Simulation summary

zincblende GaAs [F-43m], Zn on the Ga site by HSE -> closest zinc–arsenic distance, charge state -1 2.44 Å, distance of the Zn atom from the lattice site, charge -1 0.01 Å
zincblende InAs, Zn on the In site by HSE -> closest zinc–arsenic distance, charge state -1 2.48 Å, distance of the Zn atom from the lattice site, charge -1 0.03 Å
zincblende BAs, Zn on the B site by HSE -> closest zinc–arsenic distance, charge state 0 2.25 Å, distance of the Zn atom from the lattice site, charge 0 0.03 Å, closest zinc–arsenic distance, charge state -1 2.25 Å, distance of the Zn atom from the lattice site, charge -1 0.01 Å